Calculated properties

## polar orthorhombic hafnium oxide (Pca2_1, No. 29), F_i center, in the lowest form on its migration path
DFT-r2SCAN results
remark: not checked against measurements
lowest principal value of the elastic dipole (positive if it expands the crystal) (charge -1, Fermi level at the valence band top): 2.5 eV
middle principal value of the elastic dipole (positive if it expands the crystal) (charge -1, Fermi level at the valence band top): 7.1 eV
highest principal value of the elastic dipole (positive if it expands the crystal) (charge -1, Fermi level at the valence band top): 16.8 eV

## monoclinic ZrO2 (P21/c), Hf on Zr's site, in its lowest form at each charge
DD-r2SCAN results
remark: not checked against measurements
lowest principal value of the elastic dipole (positive if it expands the crystal) (charge 0): -1.1 eV
middle principal value of the elastic dipole (positive if it expands the crystal) (charge 0): -0.9 eV
highest principal value of the elastic dipole (positive if it expands the crystal) (charge 0): -0.6 eV

## 3C-SiC (F-43m), interstitial N, in its lowest form at each charge
DFT-r2SCAN results
remark: not checked against measurements
lowest principal value of the elastic dipole (positive if it expands the crystal) (charge +2, Fermi level at the valence band top): 10.0 eV
middle principal value of the elastic dipole (positive if it expands the crystal) (charge +2, Fermi level at the valence band top): 12.0 eV
highest principal value of the elastic dipole (positive if it expands the crystal) (charge +2, Fermi level at the valence band top): 22.1 eV

## wurtzite zinc oxide, N_O center, in its lowest form at each charge
DFT-r2SCAN results
remark: not checked against measurements
lowest principal value of the elastic dipole (positive if it expands the crystal) (charge 0): -1.8 eV
middle principal value of the elastic dipole (positive if it expands the crystal) (charge 0): 1.0 eV
highest principal value of the elastic dipole (positive if it expands the crystal) (charge 0): 1.3 eV

## rutile germanium dioxide (P4_2/mnm, No. 136), N_O-Vac_O, in its lowest form at each charge
DD-r2SCAN results
remark: the supercell may bias an open shell's anisotropy; not checked against measurements
lowest principal value of the elastic dipole (positive if it expands the crystal) (charge +2, Fermi level at the valence band top): -1.8 eV
middle principal value of the elastic dipole (positive if it expands the crystal) (charge +2, Fermi level at the valence band top): 12.4 eV
highest principal value of the elastic dipole (positive if it expands the crystal) (charge +2, Fermi level at the valence band top): 15.4 eV

## monoclinic gallium oxide, F_O-H_i, in its lowest form at each charge
DD-r2SCAN results
remark: the pair may not be bound; not checked against measurements
lowest principal value of the elastic dipole (positive if it expands the crystal) (charge +2, Fermi level at the valence band top): 2.0 eV
middle principal value of the elastic dipole (positive if it expands the crystal) (charge +2, Fermi level at the valence band top): 6.3 eV
highest principal value of the elastic dipole (positive if it expands the crystal) (charge +2, Fermi level at the valence band top): 7.0 eV

## A-lanthanum oxide, Zn_La-Vac_La, in the lowest form on its migration path
DD-r2SCAN results
remark: the pair may not be bound; a rival form or path lies close; not checked against measurements
lowest principal value of the elastic dipole (positive if it expands the crystal) (charge -4, Fermi level at the valence band top): -1.0 eV
middle principal value of the elastic dipole (positive if it expands the crystal) (charge -4, Fermi level at the valence band top): 3.6 eV
highest principal value of the elastic dipole (positive if it expands the crystal) (charge -4, Fermi level at the valence band top): 4.3 eV

## monoclinic IGZO (P2/m, No. 10), W_In-Vac_Ga, with its cations ordered, in its lowest form at each charge
DFT-HSE06 results
remark: the supercell may bias an open shell's anisotropy; not checked against measurements
lowest principal value of the elastic dipole (positive if it expands the crystal) (charge +1, Fermi level at the valence band top): -0.5 eV
middle principal value of the elastic dipole (positive if it expands the crystal) (charge +1, Fermi level at the valence band top): 3.5 eV
highest principal value of the elastic dipole (positive if it expands the crystal) (charge +1, Fermi level at the valence band top): 7.3 eV

## diamond (carbon), F_C center, in its lowest form at each charge
DFT-r2SCAN results
lowest principal value of the elastic dipole (positive if it expands the crystal) (charge +1, Fermi level at the valence band top): 16.5 eV
middle principal value of the elastic dipole (positive if it expands the crystal) (charge +1, Fermi level at the valence band top): 16.6 eV
highest principal value of the elastic dipole (positive if it expands the crystal) (charge +1, Fermi level at the valence band top): 20.7 eV

## MnP-type NiSi (Pnma), P on Si's site
RPBE results
remark: not checked against measurements
lowest principal value of the elastic dipole (positive if it expands the crystal): -0.7 eV
middle principal value of the elastic dipole (positive if it expands the crystal): 0.0 eV
highest principal value of the elastic dipole (positive if it expands the crystal): 0.3 eV

## MgO (Fm-3m), B on Mg's site next to interstitial H, in its lowest form at each charge
DFT-r2SCAN results
remark: not checked against measurements
lowest principal value of the elastic dipole (positive if it expands the crystal) (charge 0): 1.1 eV
middle principal value of the elastic dipole (positive if it expands the crystal) (charge 0): 1.1 eV
highest principal value of the elastic dipole (positive if it expands the crystal) (charge 0): 11.6 eV

## monoclinic HZO (Pc, No. 7), Rh_Hf center, an ordered alloy, in its lowest form at each charge
DFT-r2SCAN results
remark: the supercell may bias an open shell's anisotropy; not checked against measurements
lowest principal value of the elastic dipole (positive if it expands the crystal) (charge 0): -4.6 eV
middle principal value of the elastic dipole (positive if it expands the crystal) (charge 0): -1.4 eV
highest principal value of the elastic dipole (positive if it expands the crystal) (charge 0): 4.5 eV

## alpha-quartz silica, F_i-H_i, in its lowest form at each charge
DFT-HSE06 results
remark: the supercell may bias an open shell's anisotropy; not checked against measurements
lowest principal value of the elastic dipole (positive if it expands the crystal) (charge +1, Fermi level at the valence band top): -4.1 eV
middle principal value of the elastic dipole (positive if it expands the crystal) (charge +1, Fermi level at the valence band top): -0.2 eV
highest principal value of the elastic dipole (positive if it expands the crystal) (charge +1, Fermi level at the valence band top): 10.6 eV

## wurtzite aluminum nitride, B_Al-Vac_N, in its lowest form at each charge
DFT-HSE06 results
remark: not checked against measurements
lowest principal value of the elastic dipole (positive if it expands the crystal) (charge -1, Fermi level at the valence band top): -16.2 eV
middle principal value of the elastic dipole (positive if it expands the crystal) (charge -1, Fermi level at the valence band top): -0.5 eV
highest principal value of the elastic dipole (positive if it expands the crystal) (charge -1, Fermi level at the valence band top): 6.9 eV

## orthorhombic disilicon dinitride oxide (Cmc2_1, No. 36), B_Si center, in its lowest form at each charge
DFT-HSE06 results
remark: the supercell may bias an open shell's anisotropy; not checked against measurements
lowest principal value of the elastic dipole (positive if it expands the crystal) (charge +1, Fermi level at the valence band top): -14.1 eV
middle principal value of the elastic dipole (positive if it expands the crystal) (charge +1, Fermi level at the valence band top): -8.6 eV
highest principal value of the elastic dipole (positive if it expands the crystal) (charge +1, Fermi level at the valence band top): -6.9 eV

## hafnon (hafnium silicate), P_Si center, in its lowest form at each charge
DFT-r2SCAN results
remark: not checked against measurements
lowest principal value of the elastic dipole (positive if it expands the crystal) (charge -1, Fermi level at the valence band top): 4.7 eV
middle principal value of the elastic dipole (positive if it expands the crystal) (charge -1, Fermi level at the valence band top): 5.6 eV
highest principal value of the elastic dipole (positive if it expands the crystal) (charge -1, Fermi level at the valence band top): 13.7 eV

## anatase TiO2 (I41/amd), N on O's site next to N on O's site, in its lowest form at each charge
DFT-r2SCAN results
remark: the pair may not be bound; not checked against measurements
lowest principal value of the elastic dipole (positive if it expands the crystal) (charge -2, Fermi level at the valence band top): 1.0 eV
middle principal value of the elastic dipole (positive if it expands the crystal) (charge -2, Fermi level at the valence band top): 9.4 eV
highest principal value of the elastic dipole (positive if it expands the crystal) (charge -2, Fermi level at the valence band top): 9.6 eV

## θ-copper dialuminide (I4/mcm, No. 140), Ni_Cu center
RPBE results
remark: not checked against measurements
lowest principal value of the elastic dipole (positive if it expands the crystal): -2.0 eV
middle principal value of the elastic dipole (positive if it expands the crystal): -1.7 eV
highest principal value of the elastic dipole (positive if it expands the crystal): -1.7 eV

## α-alumina (R-3c, No. 167), F_O-Mg_Al, in its lowest form at each charge
HSEsol results
remark: the supercell may bias an open shell's anisotropy; not checked against measurements
lowest principal value of the elastic dipole (positive if it expands the crystal) (charge +1, Fermi level at the valence band top): 4.7 eV
middle principal value of the elastic dipole (positive if it expands the crystal) (charge +1, Fermi level at the valence band top): 9.4 eV
highest principal value of the elastic dipole (positive if it expands the crystal) (charge +1, Fermi level at the valence band top): 13.8 eV

## zincblende gallium arsenide (F-43m, No. 216), Sn_As center, in its lowest form at each charge
DD-r2SCAN results
lowest principal value of the elastic dipole (positive if it expands the crystal) (charge 0): 1.9 eV
middle principal value of the elastic dipole (positive if it expands the crystal) (charge 0): 7.9 eV
highest principal value of the elastic dipole (positive if it expands the crystal) (charge 0): 7.9 eV

## cubic BAs (F-43m), Co on B's site, in its lowest form at each charge
DD-r2SCAN results
remark: not checked against measurements
lowest principal value of the elastic dipole (positive if it expands the crystal) (charge 0): 4.2 eV
middle principal value of the elastic dipole (positive if it expands the crystal) (charge 0): 13.1 eV
highest principal value of the elastic dipole (positive if it expands the crystal) (charge 0): 13.1 eV

## c-silicon, Pd_Si center, in its lowest form at each charge
DFT-HSE06 results
remark: the spin is unsure
lowest principal value of the elastic dipole (positive if it expands the crystal) (charge -1, Fermi level at the valence band top): -8.4 eV
middle principal value of the elastic dipole (positive if it expands the crystal) (charge -1, Fermi level at the valence band top): -2.5 eV
highest principal value of the elastic dipole (positive if it expands the crystal) (charge -1, Fermi level at the valence band top): 7.1 eV

## cubic indium phosphide (F-43m, No. 216), P_i center, in its lowest form at each charge
DFT-r2SCAN results
lowest principal value of the elastic dipole (positive if it expands the crystal) (charge +1, Fermi level at the valence band top): 3.8 eV
middle principal value of the elastic dipole (positive if it expands the crystal) (charge +1, Fermi level at the valence band top): 9.2 eV
highest principal value of the elastic dipole (positive if it expands the crystal) (charge +1, Fermi level at the valence band top): 16.5 eV

## cubic boron nitride, C_N-H_i, in its lowest form at each charge
DD-r2SCAN results
remark: not checked against measurements
lowest principal value of the elastic dipole (positive if it expands the crystal) (charge 0): 7.5 eV
middle principal value of the elastic dipole (positive if it expands the crystal) (charge 0): 8.8 eV
highest principal value of the elastic dipole (positive if it expands the crystal) (charge 0): 13.2 eV

## hexagonal gallium nitride, Sn_i center, in the lowest form on its migration path
DFT-HSE06 results
remark: a rival form or path lies close; not checked against measurements
lowest principal value of the elastic dipole (positive if it expands the crystal) (charge +2, Fermi level at the valence band top): 29.9 eV
middle principal value of the elastic dipole (positive if it expands the crystal) (charge +2, Fermi level at the valence band top): 31.3 eV
highest principal value of the elastic dipole (positive if it expands the crystal) (charge +2, Fermi level at the valence band top): 37.4 eV